Simulation summary

Calculations on beta-tridymite SiO2 (P63/mmc) (+1.5% shear strain between [11-20] and [0001]) with mTASK yield an electron effective mass of 0.58 electron masses. In the lab, SiO2 (amorphous) shows an electron mass of 0.5 m_e (film, tunnelling effective mass, thermally grown thin oxide, Fowler-Nordheim tunnelling).

Calculations on Mg1 Mn5 Te6 (P3m1, no. 156) with r²SCAN yield an electron effective mass of 2.29 electron masses.

Calculations on ordered Zr0.75Ti0.25O2 (I-42m, no. 121) (+1.6% (001) biaxial strain, out-of-plane dimension fixed) with HSE (remark: doubtful) yield an electron effective mass of 1.54 electron masses.

With GGA-PBEsol, we obtain for F1 Nb1 O3 Tl2 (I4mm, no. 107) (remark: doubtful) an electron effective mass of 0.44 electron masses.

With LDA, we obtain for C5H10N10O2 (P-1, no. 2) (at 2 GPa) an electron effective mass of 4.82 electron masses.

Calculations on ZnO (P3m1) (-1.2% uniaxial strain along [11-20]) with r²SCAN yield an electron effective mass of 0.18 electron masses. Experimentally, unstrained ZnO (wurtzite, P63mc) has an electron mass of 0.28 m_e (isotropic).

With r2SCAN+rVV10+SOC, we obtain for Pb4H8N2S2 (C2/c) (on the lattice of Sn4H8N2S2) (remark: doubtful) an electron effective mass of 0.69 electron masses.

With GGA-PBEsol, we obtain for Cr1 H6 La1 (R-3m, no. 166) (remark: not the ground state) an electron effective mass of 0.35 electron masses.

With TM, we obtain for ordered In0.5Al0.5O (Cm, no. 8) an electron effective mass of 0.61 electron masses.

With vdW-DF-C09, we obtain for Al1 Bi1 O3 (R3c, no. 161) (with the lattice vectors of BiFeO3) an electron effective mass of 0.43 electron masses.

With HSE06+D3(BJ), we obtain for C14H14N4O4 (P-1, no. 2) (+3% (001) biaxial strain, out-of-plane dimension fixed) (remark: doubtful) an electron effective mass of 3.07 electron masses.

Calculations on silane (I-43m, no. 217) (-2.4% (111) biaxial strain, out-of-plane dimension fixed) with r2SCAN+rVV10 (remark: doubtful) yield an electron effective mass of 0.78 electron masses.

With GGA-PBEsol, we obtain for Be1 Li2 Si1 Te4 (P1, no. 1) (under biaxial strain of +1.5% in the (001) plane) an electron effective mass of 0.52 electron masses.

With rev-vdW-DF2, we obtain for Cd1 S4 Sb2 (R-3m, no. 166) an electron effective mass of 0.21 electron masses.

Calculations on strontium metatantalate (P-31m, no. 162) (under biaxial strain of -1.2% in the (10-10) plane) with HSE (remark: doubtful) yield an electron effective mass of 1.40 electron masses.

Calculations on Ba1 Ge1 S4 Sr1 (P21/m, no. 11) (uniaxial ε_[100] = -2.4%, ε⊥ = 0) with r²SCAN (remark: doubtful) yield an electron effective mass of 0.84 electron masses.